harmonic transition-state theory on r2SCAN+rVV10//rev-vdW-DF2 predicts that SiF$_3$N(CH$_3$)$_2$* dissociation into N(CH$_3$)$_2$* and SiF$_3$* on the Ni/Si-terminated NiSi(111) surface (remark: the same calculation in rev-vdW-DF2 missed its lab check on barriers) has a log10 of the probability of reaction per surface impingement from the gas at 300 °C of -0.6.

HSE06 + one-dimensional multiphonon theory gives a Te-for-O substitution (TeO) in cubic In$_2$O$_3$ (net spin 1 μB at charge +1 and 0 μB at charge 0) (remark: one charge is never the lowest (negative U); other routes probably dominate; depends on where the coupling is taken; such values missed their lab check badly, and real capture can be far faster) a direct NMP electron capture cross section, 300 K, charge state +1 of 6.1e-16 cm², a direct NMP electron capture cross section, 150 K, charge state +1 of 4.7e-16 cm², a direct NMP electron capture cross section, 450 K, charge state +1 of 6.1e-16 cm², a direct multiphonon rate coefficient for electron capture at T = 300 K into the defect with initial charge q = +1 of 1.5e-08 cm³/s and a local Arrhenius activation energy of the electron-capture cross-section σ$_n$ at about 300 K, trap charge +1 before capture of 0.00 eV.

TASK on r2SCAN geometries predicts that heavily zinc-doped BAs (F-43m, 2.3×10²¹ dopant atoms/cm³ on 6.25% of the boron sites) (periodic array of neutral dopants, at the undoped r2SCAN lattice, no spin-orbit coupling) (remark: not checked against measurements; the mass is rough, as the band is strongly mixed) has a v$_{doped}$/v$_{undoped}$ (band velocity at the Fermi surface, supercell folding corrected) of 0.96.

collision-limit rate theory on ωB97M-V//ωB97X-D3(BJ) gives the gas-phase reaction Ta(OH)$_3$F$_2$ + H$_2$O → Ta(OH)$_4$F + HF (remark: this method missed its lab check on rates; no saddle was found, and the real rate may be far lower) a decadic logarithm of an upper limit on the probability that a collision results in reaction at 100 °C in the high-pressure limit of -6.2, a decadic logarithm of an upper limit on the probability that a collision results in reaction at 200 °C in the high-pressure limit of -5.0, a decadic logarithm of an upper limit on the probability that a collision results in reaction at 300 °C in the high-pressure limit of -4.3 and a decadic logarithm of an upper limit on the probability that a collision results in reaction at 400 °C in the high-pressure limit of -3.7.

ωB97X-D3(BJ) predicts that the gas-phase silylation NiCp(NO) + SiH4 → Ni(SiH3)(NO) + CpH (remark: spin-contaminated) has an internuclear separation of the reacting Ni–C bond in the first reactant of 2.14 Å, a Mayer bond order of the reacting Ni-C bond in the first reactant of 1.74 and a Hirshfeld charge of Ni in the first reactant of 0.17 e.

optB86b-vdW on r2SCAN geometries predicts that a Sb-for-Si substitution (SbSi) in hexagonal Pd$_2$Si (space group P$\bar{6}$2m) (the lowest of the inequivalent sites) (remark: not checked against measurements) has a defect formation energy of dissolved Sb, chemical potentials fixed by bulk Sb and bulk Si of 0.82 eV.

rev-vdW-DF2 gives an ordered monolayer of the carboxylic acid C7HF5O2 (R-COOH → RCOO* + ½ H2, R = pentafluorophenyl) on pristine Au(111) (2.75 molecules per nm², 1 per cell) (remark: without the herringbone reconstruction) an average number of bonds to the surface of 2 per molecule and an average adsorbate–substrate bond length d(O–Au) of 2.28 Å.

HSE06 gives V_Ga near the interface of pseudomorphic Al$_{0.25}$Ga$_{0.75}$N on GaN(0001) (1.6 Å into the GaN from interface 2, the N face, (000-1), of GaN against Al0.25Ga0.75N, at a site bonded to 4 N) (remark: one site in one model; a metastable level; a broken-symmetry spin state; this method missed its lab check) a (+1/0) charge transition level above the VBM of GaN of 0.71 eV, a CTL (+1/0) depth below the GaN CBM of 2.50 eV, a (+1/0) charge transition level above the VBM of Al$_{0.25}$Ga$_{0.75}$N of 0.91 eV and a CTL (+1/0) depth below the Al$_{0.25}$Ga$_{0.75}$N CBM of 2.81 eV.

HISS gives a Si dangling bond backed by two Si and one O, with the dangling-bond Si swapped for B, near the SiO$_2$ interface on Si(001) (1.3 Å into the Si from interface 1) (remark: one site in one model; not checked against measurements) a passivation reaction energy (negative if exothermic) exchanging atoms with α-rhombohedral B and Si (Fermi level at mid-gap of Si) of -0.32 eV.

LAK ΔSCF on r2SCAN geometries gives an In atom (with a share of the trapped electrons; neighbours O at 2.21, 2.26 and 2.31 Å; nearest metal Zn at 2.75 Å; 1.64 Å from the defect) at an O vacancy holding one H (charge -1; as H on metal; the missing O was bonded to 1 In, 1 Ga and 1 Zn; nearest metals In at 1.6 Å, Zn at 1.9 Å, Ga at 2.1 Å, Ga at 3.1 Å and Ga at 3.3 Å) in a-InGaZnO (In:Ga:Zn = 1:2:1) (remark: not checked against measurements; a learned potential made the glass; it may ionize in a larger cell; metals trap two of the electrons, and in HSE06 such forms are almost never as stable as charge +1; includes a lasting rearrangement of the glass; without the cell's charged background, about 0.2 eV higher per unit of positive charge) a XPS chemical shift ΔE$_b$ of the In 3d level relative to its mean in the defect-free film of -0.58 eV.

B3LYP-D4/C-PCM predicts that the third transition state in the aqueous cleavage of the B-N bond of B(NH2)2-NHB(NH2)2 (a cluster model of boron nitride) by water (helped by H3PO4) (3 further explicit waters, etchant at 1 mol/L, associative path; at this point: H transfer) has a B–N distance to the leaving group of 1.538 Å and an abs(ν$_{imag}$) of 1040 cm^-1.

r2SCAN predicts that N on O's site near the interface of amorphous HfO2 on amorphous In3GaZn2O8 (0.5 Å into the amorphous In3GaZn2O8 from interface 1, at a site bonded to 1 Ga + 1 Hf + 1 Zn) (remark: one site in one model; shallow levels aren't counted; includes a wider rearrangement of the stack; a more oxidized form may be more stable) has a lowest-formation-energy charge state with the Fermi level at the valence band edge of amorphous In$_3$GaZn$_2$O$_8$ of 5 e and a thermodynamically stable charge state for E$_F$ at the a-In$_3$GaZn$_2$O$_8$ CBM of -1 e.